DFT results

crystal, functional, remark, result
Σ83 (735)[11-2] symmetric tilt grain boundary in rock-salt ZrN, DFT-r2SCAN, not checked against measurements, grain boundary formation energy 2.324 J m⁻²; interfacial excess volume per unit area 0.58 Å
Σ7 (0001) twist grain boundary in hcp Hf, DFT-PBEsol, the same calculation in r2SCAN missed its lab check, σ_GB (grain boundary energy) 0.420 J m⁻²
the (50-51) twin boundary in WC-type TaN, DFT-PBEsol, not checked against measurements; a lower structure may exist, σ_GB (grain boundary energy) 2.631 J m⁻²